Compound & Theory & Specific resistance AR [fΩ m²] \\
\hline
Σ7(0001) twist grain boundary in ruthenium & r2SCAN (on a learned potential's structure) & 0.5382 \\